DFT (r2SCAN) gives HfC [Fm-3m] (in tension along [100], other stresses relaxed) (remark: not checked against measurements; in r2SCAN an instability sets in before the peak) an engineering tensile strain at the peak stress of 20 %. RPBE gives Pt$_2$Si [I4/mmm] (in tension along [100], other stresses relaxed) (remark: not checked against measurements; the crystal gives way abruptly) an engineering tensile strain at the peak stress of 11.2 %. optB88-vdW predicts that HfS$_2$ [P-3m1] (1T polytype, in tension along [10-10], other stresses relaxed) (remark: not checked against measurements; in r2SCAN+rVV10 an instability sets in before the peak) has an engineering tensile strain at the peak stress of 22.5 %. RPBE predicts that CuZn [Pm-3m] (in tension along [100], other stresses relaxed) (remark: not checked against measurements; so low a stress is rough, and there may be a later peak) has an engineering tensile strain at the peak stress of 3.1 %.